Relaxed structures from a DFT study of these cases:
- an O vacancy with added N near the interface of orthorhombic HfO2(100) on amorphous SiO2
- an O vacancy near the interface of orthorhombic HfO2(100) on amorphous SiO2

They can include metastable forms and reference structures, such as a clean host or a free molecule. Learned potentials proposed many of the starting structures, and made any amorphous part.

A periodic cell (Hf50NO173Si37, charge +5), relaxed in r2SCAN:
261
Lattice="11.2608 0 0 0.0512 11.2991 0 0 0 25.829" pbc="T T T"
O 6.697 1.047 0.122
O 2.83 5.986 0.175
O 4.911 7.63 0.188
O 9.252 1.869 0.32
O 0.281 6.704 0.327
O 7.211 8.805 0.265
O 2.428 10.878 0.343
O 4.815 4.071 0.461
Hf 1.056 4.88 0.83
Hf 2.433 1.794 0.867
Hf 9.065 4.066 0.913
Hf 3.514 9.232 0.98
Hf 11.235 8.55 1.11
Hf 4.609 5.851 1.21
Hf 6.796 10.655 1.208
Hf 5.896 2.736 1.339
Hf 10.441 0.568 1.386
Hf 8.187 7.342 1.365
O 8.754 10.645 1.748
O 4.233 1.529 1.78
O 10.861 3.652 1.833
O 6.537 6.122 1.865
O 1.825 8.391 1.881
O 0.953 1.053 2.444
O 7.693 3.281 2.423
O 2.042 3.364 2.409
O 5.355 10.046 2.422
O 9.901 7.861 2.514
O 8.862 5.544 2.567
O 4.153 7.883 2.613
O 6.509 0.982 2.719
O 3.325 5.548 2.69
O 11.008 10.144 2.657
O 0.753 6.053 2.964
O 7.486 8.554 3.017
O 9.788 1.56 3.138
O 5.322 3.85 3.102
O 3.03 10.638 3.062
Hf 0.286 2.791 3.546
Hf 2.411 7.256 3.53
Hf 4.612 0.48 3.559
Hf 7.024 5.043 3.591
Hf 9.227 9.612 3.636
Hf 10.276 6.234 3.943
Hf 5.617 8.533 3.914
Hf 1.273 10.787 3.931
Hf 7.948 1.762 3.978
Hf 3.426 3.996 3.956
O 3.463 1.889 4.498
O 10.313 4.157 4.529
O 5.802 6.461 4.477
O 1.264 8.687 4.515
O 8.099 11.01 4.564
O 0.512 1.234 5.046
O 9.547 8.026 5.012
O 5.038 10.29 5.049
O 7.313 3.498 5.061
O 2.731 5.766 5.11
O 1.658 3.493 5.209
O 8.421 5.765 5.175
O 3.923 8.024 5.249
O 6.148 1.251 5.288
O 10.676 10.274 5.258
O 4.649 4.206 5.727
O 6.92 8.772 5.702
O 0.135 6.435 5.763
O 2.394 10.98 5.785
O 9.151 1.951 5.879
Hf 2.281 1.744 6.23
Hf 9.104 4.035 6.207
Hf 4.558 6.282 6.186
Hf 0.096 8.518 6.201
Hf 6.834 10.813 6.225
Hf 10.369 0.508 6.532
Hf 8.095 7.357 6.484
Hf 5.85 2.833 6.559
Hf 1.395 5.065 6.588
Hf 3.636 9.598 6.569
O 6.385 6.198 7.101
O 4.102 1.695 7.193
O 1.897 8.455 7.173
O 8.651 10.777 7.223
O 10.876 3.907 7.255
O 9.843 7.908 7.601
O 0.755 1.13 7.712
O 7.629 3.41 7.693
O 3.171 5.606 7.678
O 5.392 10.179 7.694
O 8.765 5.625 7.781
O 6.481 1.125 7.916
O 2.026 3.342 7.874
O 4.263 7.93 7.882
O 11.033 10.114 7.878
O 7.496 8.473 8.348
O 5.301 3.893 8.412
O 0.798 6.194 8.384
O 3.032 10.723 8.409
Hf 6.919 5.218 8.814
Hf 2.503 7.38 8.823
Hf 9.2 9.61 8.8
Hf 4.666 0.614 8.873
Hf 0.241 2.871 8.917
O 9.726 1.688 8.993
Hf 10.186 6.306 9.065
Hf 7.72 2.024 9.246
Hf 3.487 4.002 9.225
Hf 5.678 8.662 9.239
Hf 1.229 10.764 9.228
O 5.679 6.586 9.722
O 1.322 8.718 9.838
O 3.493 1.916 9.933
O 10.37 4.319 9.923
O 8.227 11.246 9.991
O 9.641 8.025 10.143
O 2.771 5.774 10.206
O 8.4 5.905 10.315
O 0.53 1.234 10.375
O 7.26 3.768 10.363
O 5.055 10.413 10.367
O 6.094 1.484 10.51
O 1.664 3.472 10.501
O 10.658 10.229 10.461
O 3.827 8.15 10.649
O 7.024 8.977 10.896
Hf 9.845 0.711 11.045
O 4.636 4.301 11.062
O 0.078 6.546 11.112
O 2.337 10.872 11.13
Hf 4.478 6.366 11.448
O 8.744 2.257 11.502
Hf 9.025 4.291 11.534
Hf 0.093 8.538 11.461
Hf 6.714 11.035 11.52
Hf 2.288 1.601 11.561
Hf 1.313 5.119 11.58
Hf 8.211 7.497 11.569
Hf 6.011 3.087 12.068
O 6.429 6.498 12.159
Hf 3.645 9.671 12.171
O 10.914 3.942 12.442
O 8.466 10.823 12.618
O 2.742 6.041 12.726
O 9.663 8.553 12.712
O 3.721 1.052 12.837
O 8.872 5.946 12.921
N 11.086 0.33 12.953
O 1.345 8.697 13
O 0.906 0.966 13.127
O 6.285 1.302 13.054
O 5.378 10.411 13.057
O 1.989 3.4 13.245
O 7.48 4.006 13.193
O 4.653 7.776 13.185
O 4.682 3.461 13.531
O 7.338 8.502 13.453
Si 6.161 7.367 13.56
Si 8.684 9.538 13.6
O 10.918 10.699 13.698
Si 4.983 0.586 13.777
Si 0.435 3.831 13.855
Si 7.923 5.302 14.135
O 0.759 5.421 14.134
O 3.119 9.958 14.088
Si 2.285 6.073 14.331
Si 3.335 3.522 14.361
O 6.668 6.261 14.632
Si 1.941 8.985 14.57
O 11.036 2.821 14.822
O 2.379 7.477 15.016
O 3.156 4.963 15.073
O 8.809 9.751 15.15
O 4.915 0.792 15.37
O 2.931 2.358 15.389
O 8.846 5.053 15.409
O 0.317 0.499 15.949
O 1.146 9.439 15.876
Si 10.981 1.946 16.204
O 9.492 7.468 16.251
Si 4.158 1.891 16.367
O 9.42 1.796 16.536
O 5.004 3.282 16.503
Si 9.015 8.991 16.595
Si 9.416 5.908 16.706
Si 0.405 10.476 16.886
O 10.812 5.187 17.095
O 0.549 2.781 17.293
O 7.442 3.29 17.253
O 10.225 9.818 17.261
O 7.618 9.048 17.411
Si 5.977 3.734 17.741
O 3.703 1.407 17.829
Si 8.613 2.361 17.826
O 8.527 5.787 18.008
Si 11.053 3.943 18.143
O 6.012 5.301 18.165
O 1.064 10.941 18.29
O 7.975 1.133 18.635
O 9.666 3.275 18.666
Si 7.012 8.948 18.949
O 5.537 2.819 18.985
Si 7.287 5.911 19.021
O 5.402 9.08 19.195
Si 4.27 1.874 19.314
O 0.748 4.346 19.333
O 7.291 7.45 19.46
O 10.09 0.106 19.692
O 1.303 6.914 19.69
Si 8.499 0.196 19.849
O 7.816 10.059 19.799
Si 0.381 10.864 19.787
O 4.769 0.567 20.088
O 0.383 9.304 20.129
O 3.284 2.673 20.335
O 7.49 5.038 20.355
Si 1.222 5.452 20.376
O 2.995 8.84 20.412
Si 1.493 8.248 20.591
Si 4.607 8.805 20.607
O 2.689 5.13 20.932
O 1.085 0.392 20.955
O 8.178 0.934 21.23
O 5.128 4.298 21.176
O 5.05 7.416 21.32
Si 3.602 3.9 21.387
O 0.197 5.489 21.633
Si 4.743 0.196 21.671
Si 6.626 4.6 21.651
O 5.067 9.916 21.696
O 1.092 7.903 22.131
O 7.31 3.273 22.246
O 3.312 0.49 22.316
Si 1.72 0.637 22.415
Si 7.341 1.672 22.362
O 5.851 1.059 22.466
O 6.496 5.775 22.767
Si 0.43 6.577 22.803
Si 5.421 6.984 22.833
O 3.404 3.646 22.986
O 1.394 2.1 23.051
O 10.318 6.722 23.639
O 1.255 10.876 23.566
O 4.071 6.619 23.654
O 6.134 8.192 23.688
O 8.143 1.382 23.754
O 1.557 6.126 23.872
Si 2.516 2.796 24.026
Si 2.783 6.885 24.611
O 3.314 1.695 24.901
O 2.592 8.419 25.13
Si 1.139 11.051 25.148
Si 7.904 1.886 25.228
Si 10.103 6.388 25.209
Si 5.856 8.653 25.179
O 1.87 3.523 25.407
O 10.598 4.717 25.452
O 7.397 3.381 25.618
O 5.181 10.073 25.603
O 0.589 1.21 25.731
O 8.572 5.845 25.795
O 9.61 7.948 25.802
O 11.149 10.218 25.815

A periodic cell (Hf50NO173Si37, charge +4, net moment 1 μB), relaxed in r2SCAN:
261
Lattice="11.2608 0 0 0.0512 11.2991 0 0 0 25.829" pbc="T T T"
O 6.701 1.049 0.124
O 2.839 5.989 0.191
O 4.913 7.629 0.197
O 9.255 1.875 0.32
O 0.285 6.71 0.342
O 7.214 8.809 0.267
O 2.43 10.882 0.35
O 4.822 4.08 0.457
Hf 2.428 1.8 0.88
Hf 9.066 4.073 0.926
Hf 1.061 4.887 0.852
Hf 3.518 9.24 1.003
Hf 11.239 8.558 1.127
Hf 4.615 5.852 1.233
Hf 6.799 10.66 1.218
Hf 5.893 2.743 1.345
Hf 10.439 0.576 1.397
Hf 8.19 7.35 1.379
O 8.756 10.654 1.749
O 4.232 1.536 1.78
O 10.861 3.655 1.839
O 6.544 6.133 1.87
O 1.828 8.394 1.888
O 0.953 1.06 2.45
O 7.691 3.284 2.427
O 2.038 3.37 2.409
O 5.346 10.044 2.417
O 9.901 7.869 2.528
O 8.863 5.551 2.573
O 4.152 7.881 2.62
O 6.501 0.985 2.721
O 3.311 5.551 2.695
O 11.008 10.153 2.663
O 0.75 6.058 2.969
O 7.487 8.569 3.016
O 9.786 1.566 3.139
O 5.319 3.873 3.089
O 3.025 10.642 3.058
Hf 2.413 7.262 3.55
Hf 4.609 0.481 3.567
Hf 0.284 2.798 3.562
Hf 7.027 5.05 3.603
Hf 9.233 9.622 3.655
Hf 5.62 8.534 3.922
Hf 1.269 10.799 3.948
Hf 7.944 1.766 3.989
Hf 3.424 4.006 3.968
Hf 10.278 6.241 3.959
O 3.466 1.897 4.491
O 10.308 4.164 4.529
O 5.802 6.463 4.474
O 1.255 8.7 4.516
O 8.085 11.013 4.555
O 9.544 8.038 5.026
O 5.04 10.29 5.044
O 0.509 1.246 5.057
O 7.305 3.506 5.062
O 2.728 5.769 5.11
O 1.661 3.499 5.205
O 8.424 5.771 5.183
O 3.92 8.023 5.241
O 6.147 1.256 5.294
O 10.669 10.297 5.266
O 4.65 4.206 5.724
O 6.916 8.768 5.699
O 0.135 6.448 5.76
O 2.408 10.987 5.776
O 9.136 1.955 5.862
Hf 2.287 1.751 6.236
Hf 9.095 4.039 6.221
Hf 4.556 6.283 6.199
Hf 0.089 8.539 6.215
Hf 6.834 10.816 6.235
Hf 8.091 7.362 6.503
Hf 10.355 0.533 6.574
Hf 5.85 2.836 6.579
Hf 1.381 5.071 6.597
Hf 3.638 9.598 6.574
O 6.389 6.189 7.095
O 4.107 1.699 7.2
O 10.878 3.895 7.23
O 1.902 8.449 7.159
O 8.649 10.752 7.21
O 9.848 7.909 7.619
O 0.797 1.112 7.705
O 7.63 3.415 7.701
O 3.16 5.599 7.662
O 5.402 10.168 7.688
O 8.768 5.63 7.798
O 6.49 1.124 7.925
O 2.011 3.338 7.865
O 4.268 7.918 7.861
O 11.038 10.112 7.858
O 7.495 8.455 8.341
O 5.296 3.9 8.408
O 0.779 6.197 8.381
O 3.051 10.706 8.395
O 9.739 1.662 8.819
Hf 6.922 5.229 8.837
Hf 2.51 7.36 8.812
Hf 9.199 9.606 8.815
Hf 4.683 0.598 8.888
Hf 0.225 2.858 8.904
Hf 10.165 6.339 9.104
Hf 3.484 3.957 9.226
Hf 5.681 8.643 9.243
Hf 1.24 10.768 9.206
Hf 7.758 2.019 9.257
O 5.641 6.569 9.699
O 1.33 8.71 9.8
O 3.489 1.884 9.926
O 10.383 4.335 9.913
O 8.243 11.237 9.977
O 2.749 5.736 10.178
O 9.62 8.047 10.198
O 0.523 1.218 10.351
O 7.219 3.781 10.366
O 8.387 5.942 10.351
O 10.672 10.219 10.388
O 5.064 10.392 10.357
O 6.114 1.45 10.527
O 1.654 3.429 10.491
O 3.809 8.122 10.626
O 7.031 8.974 10.871
Hf 9.873 0.67 11.081
O 4.591 4.245 11.059
O 0.076 6.554 11.107
O 2.356 10.843 11.11
O 8.797 2.285 11.312
Hf 4.454 6.322 11.432
Hf 0.118 8.545 11.419
Hf 9 4.318 11.513
Hf 1.278 5.082 11.537
Hf 6.733 10.983 11.532
Hf 2.267 1.56 11.583
Hf 8.194 7.553 11.734
Hf 5.996 3.06 12.062
O 6.386 6.362 12.129
Hf 3.626 9.613 12.172
O 10.898 3.927 12.433
O 8.582 10.927 12.547
O 2.677 6.013 12.696
O 3.723 1.07 12.849
O 9.749 8.639 12.752
N 11.029 0.365 12.899
O 8.865 5.912 12.954
O 1.395 8.741 12.958
O 5.355 10.387 13.031
O 0.913 0.903 13.111
O 6.295 1.268 13.062
O 1.98 3.388 13.237
O 7.525 3.921 13.179
O 4.599 7.678 13.153
O 7.27 8.331 13.419
O 4.693 3.46 13.538
Si 6.116 7.246 13.544
Si 9.295 9.946 13.641
Si 4.98 0.556 13.769
Si 0.422 3.809 13.843
O 10.759 10.762 13.87
Si 7.897 5.238 14.138
O 3.156 9.933 14.115
O 0.728 5.39 14.168
Si 3.33 3.52 14.343
Si 2.249 6.053 14.307
O 6.571 6.093 14.612
Si 1.947 8.984 14.555
O 11.028 2.794 14.81
O 3.153 4.965 15.046
O 2.328 7.46 14.991
O 8.712 9.748 15.092
O 4.908 0.774 15.365
O 2.933 2.364 15.385
O 8.828 5.042 15.423
O 1.126 9.435 15.852
O 0.429 0.535 16.025
Si 11.023 1.956 16.211
O 9.457 7.491 16.237
Si 4.16 1.882 16.35
O 5.018 3.265 16.492
Si 8.969 9.02 16.539
O 9.465 1.765 16.559
Si 9.397 5.932 16.689
Si 0.41 10.469 16.885
O 10.805 5.242 17.096
O 7.456 3.275 17.238
O 10.192 9.857 17.189
O 0.565 2.847 17.275
O 7.592 9.083 17.392
Si 5.99 3.721 17.723
O 3.706 1.409 17.82
Si 8.636 2.361 17.82
O 8.523 5.8 18.004
Si 11.051 3.99 18.128
O 6.014 5.288 18.148
O 1.06 10.852 18.32
O 7.985 1.148 18.645
O 9.674 3.298 18.651
Si 6.994 8.965 18.927
O 5.547 2.817 18.977
Si 7.276 5.92 19.003
O 5.386 9.102 19.197
Si 4.274 1.879 19.301
O 0.735 4.381 19.333
O 7.261 7.462 19.43
O 10.086 0.094 19.695
O 1.315 6.935 19.716
O 7.803 10.065 19.791
Si 0.372 10.843 19.811
Si 8.495 0.197 19.851
O 4.768 0.575 20.085
O 0.356 9.297 20.215
O 3.287 2.679 20.324
O 7.482 5.062 20.347
Si 1.224 5.466 20.387
O 2.991 8.871 20.435
Si 1.499 8.258 20.633
Si 4.606 8.826 20.615
O 2.691 5.13 20.934
O 1.077 0.397 20.962
O 8.175 0.927 21.238
O 5.127 4.296 21.175
O 5.044 7.434 21.327
Si 3.602 3.897 21.387
Si 6.625 4.611 21.643
O 0.205 5.496 21.649
Si 4.742 0.214 21.671
O 5.077 9.935 21.703
O 7.323 3.286 22.228
O 1.13 7.892 22.174
O 3.309 0.502 22.311
Si 1.716 0.644 22.422
Si 7.342 1.685 22.361
O 5.845 1.087 22.462
O 6.491 5.784 22.761
Si 0.445 6.57 22.831
Si 5.415 6.993 22.839
O 3.402 3.64 22.984
O 1.389 2.108 23.055
O 1.258 10.882 23.573
O 4.068 6.62 23.657
O 10.329 6.727 23.654
O 6.131 8.196 23.696
O 8.138 1.399 23.755
O 1.566 6.108 23.899
Si 2.512 2.801 24.036
Si 2.789 6.887 24.63
O 3.308 1.696 24.905
O 2.598 8.421 25.139
Si 7.904 1.894 25.235
Si 10.108 6.394 25.227
Si 5.855 8.655 25.191
Si 1.142 11.054 25.157
O 1.871 3.529 25.415
O 10.602 4.725 25.466
O 7.399 3.388 25.623
O 5.181 10.076 25.607
O 0.589 1.213 25.735
O 8.576 5.852 25.802
O 9.616 7.954 25.814
O 11.153 10.219 25.82

A periodic cell (Hf50NO173Si37, charge +5), relaxed in HSE06:
261
Lattice="11.2608 0 0 0.0512 11.2991 0 0 0 25.829" pbc="T T T"
O 6.712 1.043 0.132
O 2.836 5.979 0.171
O 4.918 7.63 0.191
O 9.26 1.869 0.313
O 0.285 6.699 0.328
O 7.218 8.803 0.262
O 2.433 10.876 0.344
O 4.837 4.078 0.464
Hf 1.06 4.878 0.831
Hf 2.431 1.784 0.868
Hf 9.072 4.062 0.913
Hf 3.521 9.229 0.984
Hf 11.241 8.541 1.115
Hf 4.614 5.851 1.211
Hf 6.801 10.648 1.213
Hf 5.903 2.736 1.341
Hf 10.442 0.561 1.385
Hf 8.189 7.336 1.366
O 4.235 1.541 1.785
O 10.865 3.668 1.84
O 8.757 10.65 1.756
O 6.537 6.128 1.875
O 1.83 8.401 1.89
O 0.948 1.053 2.442
O 7.694 3.285 2.425
O 2.039 3.361 2.412
O 5.355 10.05 2.428
O 9.898 7.862 2.518
O 8.858 5.548 2.571
O 4.155 7.884 2.615
O 6.509 0.984 2.721
O 3.323 5.547 2.687
O 11.007 10.142 2.656
O 0.754 6.068 2.966
O 7.488 8.568 3.007
O 9.792 1.568 3.132
O 5.326 3.859 3.099
O 3.033 10.652 3.06
Hf 0.285 2.789 3.545
Hf 2.413 7.252 3.531
Hf 4.613 0.481 3.558
Hf 7.025 5.042 3.594
Hf 9.228 9.609 3.635
Hf 10.276 6.231 3.945
Hf 5.62 8.533 3.916
Hf 1.277 10.783 3.928
Hf 7.951 1.761 3.979
Hf 3.43 3.995 3.954
O 3.478 1.898 4.506
O 10.324 4.165 4.536
O 5.816 6.47 4.485
O 1.28 8.692 4.522
O 8.117 11.019 4.572
O 0.523 1.23 5.039
O 9.555 8.023 5.014
O 7.323 3.498 5.062
O 2.74 5.764 5.109
O 5.047 10.293 5.051
O 1.666 3.492 5.211
O 8.43 5.765 5.179
O 6.165 1.253 5.293
O 3.937 8.025 5.254
O 10.686 10.268 5.25
O 4.66 4.215 5.721
O 6.936 8.781 5.692
O 0.147 6.442 5.758
O 2.405 10.988 5.777
O 9.166 1.961 5.877
Hf 2.285 1.743 6.228
Hf 9.107 4.036 6.209
Hf 4.563 6.279 6.186
Hf 0.1 8.514 6.198
Hf 6.84 10.812 6.224
Hf 10.373 0.502 6.517
Hf 8.096 7.358 6.486
Hf 5.851 2.834 6.56
Hf 1.397 5.065 6.588
Hf 3.637 9.6 6.569
O 6.388 6.211 7.108
O 4.104 1.714 7.199
O 1.899 8.472 7.179
O 8.656 10.796 7.229
O 10.878 3.925 7.265
O 9.844 7.913 7.602
O 0.744 1.141 7.702
O 7.628 3.416 7.693
O 3.17 5.615 7.677
O 5.391 10.188 7.693
O 8.763 5.633 7.785
O 6.475 1.136 7.918
O 2.027 3.351 7.878
O 4.259 7.942 7.887
O 11.03 10.123 7.868
O 7.498 8.489 8.338
O 5.305 3.908 8.408
O 0.801 6.206 8.377
O 3.033 10.743 8.398
Hf 6.92 5.223 8.816
Hf 2.501 7.383 8.822
Hf 9.203 9.611 8.794
Hf 4.665 0.62 8.87
Hf 0.247 2.877 8.917
O 9.729 1.711 9.019
Hf 10.19 6.308 9.069
Hf 7.72 2.026 9.245
Hf 3.492 4.005 9.228
Hf 5.679 8.67 9.237
Hf 1.23 10.757 9.22
O 5.689 6.602 9.724
O 1.321 8.723 9.838
O 3.508 1.927 9.944
O 10.395 4.334 9.939
O 8.236 11.258 9.994
O 9.642 8.029 10.144
O 2.775 5.777 10.207
O 8.411 5.906 10.317
O 0.542 1.233 10.363
O 7.275 3.771 10.359
O 5.064 10.425 10.366
O 6.106 1.491 10.51
O 1.675 3.472 10.504
O 10.659 10.237 10.45
O 3.835 8.164 10.648
O 7.03 8.988 10.884
Hf 9.851 0.723 11.031
O 4.654 4.319 11.057
O 0.089 6.558 11.106
O 2.333 10.868 11.115
Hf 4.477 6.379 11.443
O 8.751 2.262 11.509
Hf 9.031 4.294 11.539
Hf 0.089 8.545 11.463
Hf 6.722 11.039 11.519
Hf 2.288 1.588 11.556
Hf 1.307 5.118 11.577
Hf 8.206 7.502 11.566
Hf 6.016 3.091 12.057
O 6.429 6.504 12.157
Hf 3.663 9.695 12.17
O 10.92 3.95 12.452
O 8.459 10.825 12.624
O 2.736 6.039 12.722
O 9.653 8.562 12.703
O 3.712 0.983 12.825
N 11.083 0.337 12.949
O 8.867 5.949 12.918
O 6.275 1.304 13.043
O 1.297 8.695 13.027
O 0.894 0.966 13.113
O 5.399 10.406 13.063
O 1.987 3.391 13.25
O 7.474 4.018 13.187
O 4.656 7.778 13.174
O 7.338 8.501 13.442
O 4.66 3.413 13.504
Si 6.16 7.372 13.554
Si 8.679 9.54 13.598
O 10.896 10.735 13.703
Si 4.988 0.581 13.772
Si 0.442 3.823 13.861
Si 7.916 5.312 14.129
O 0.772 5.406 14.146
O 3.118 9.925 14.075
Si 2.292 6.064 14.328
Si 3.334 3.512 14.357
O 6.66 6.268 14.624
Si 1.935 8.971 14.57
O 11.035 2.816 14.823
O 2.372 7.465 15.017
O 3.179 4.958 15.055
O 8.798 9.736 15.149
O 4.912 0.788 15.362
O 2.934 2.355 15.389
O 8.829 5.068 15.408
O 1.161 9.446 15.881
O 0.322 0.504 15.968
Si 10.977 1.946 16.208
O 9.478 7.468 16.273
Si 4.16 1.883 16.362
O 9.417 1.794 16.534
O 5.006 3.27 16.494
Si 9.011 8.994 16.599
Si 9.4 5.909 16.713
Si 0.411 10.474 16.891
O 10.792 5.188 17.101
O 10.229 9.816 17.247
O 0.537 2.792 17.29
O 7.433 3.269 17.256
O 7.618 9.066 17.417
Si 5.971 3.723 17.735
O 3.704 1.399 17.82
Si 8.609 2.348 17.826
O 8.514 5.772 18.012
Si 11.035 3.944 18.145
O 6.006 5.288 18.155
O 1.057 10.934 18.299
O 7.985 1.118 18.638
O 9.655 3.266 18.663
Si 7.006 8.949 18.949
O 5.523 2.816 18.978
Si 7.271 5.905 19.017
O 5.398 9.081 19.199
Si 4.26 1.871 19.306
O 0.719 4.342 19.341
O 7.277 7.446 19.44
O 10.085 0.084 19.708
O 1.291 6.899 19.687
O 7.808 10.053 19.809
Si 0.375 10.849 19.794
Si 8.497 0.185 19.859
O 4.753 0.569 20.085
O 0.382 9.288 20.119
O 3.274 2.67 20.322
O 7.464 5.044 20.357
Si 1.209 5.442 20.378
O 2.991 8.812 20.4
Si 1.488 8.233 20.583
Si 4.598 8.801 20.604
O 2.679 5.117 20.918
O 1.074 0.368 20.968
O 8.176 0.932 21.233
O 5.112 4.283 21.192
O 5.053 7.422 21.326
Si 3.585 3.888 21.381
O 0.199 5.484 21.644
Si 4.729 0.198 21.666
Si 6.61 4.595 21.654
O 5.037 9.917 21.692
O 1.081 7.899 22.121
O 7.3 3.268 22.239
O 3.303 0.501 22.314
Si 1.71 0.624 22.423
Si 7.334 1.669 22.359
O 5.848 1.049 22.454
O 6.484 5.771 22.768
Si 0.43 6.579 22.805
Si 5.42 6.988 22.836
O 3.367 3.632 22.975
O 1.371 2.081 23.062
O 10.321 6.719 23.645
O 1.261 10.86 23.574
O 4.074 6.63 23.659
O 6.137 8.192 23.692
O 8.13 1.383 23.753
O 1.562 6.145 23.871
Si 2.495 2.783 24.026
Si 2.788 6.889 24.616
O 3.302 1.692 24.9
O 2.601 8.416 25.142
Si 7.908 1.883 25.229
Si 10.109 6.384 25.214
Si 5.862 8.65 25.182
Si 1.144 11.043 25.152
O 1.862 3.511 25.41
O 10.601 4.719 25.458
O 7.405 3.374 25.624
O 5.191 10.067 25.614
O 0.59 1.197 25.734
O 8.582 5.842 25.802
O 9.617 7.939 25.81
O 11.159 10.21 25.823
